Calculated properties

CoLaGe2(001) surface in Cmcm, #63, terminated by CoLaGe2 over CoLaGe2 by DFT-r2SCAN -> change in distance of the outermost Co atoms from the slab midplane on relaxation -0.01 Å, change in distance of the outermost La atoms from the slab midplane on relaxation -0.04 Å
YMnAlO5 in Pbam, (101) surface, ending in half a plane of O over half a plane of Al, half a plane of Al, YO4, half a plane of O and 2 Mn by r2SCAN+U -> change in distance of the outermost O atoms from the slab midplane on relaxation -0.12 Å